Simulation summary

Calculations on the (1 0 0) face of La2PSb2Sc2 (No. 139) (4.8 Å thick layer) with DFT-r2SCAN yield a mean nearest-neighbour distance of 2.779 Å, an extent of the slab's atomic coordinates along the surface normal of 3.637 Å and a minimum distance between any two atoms of 2.518 Å.
With DFT-PBEsol, we obtain for a (10-10) surface slab of Ga2VZr6 (about 13 Å thick, orientation given in the ordered crystal's axes, with indium in place of the outermost gallium) a mean nearest-neighbour distance of 2.773 Å, a thickness t measured between outermost atomic centres of 11.45 Å and a minimum distance d_min from a substitution site to any atom in the rest of the slab of 2.928 Å.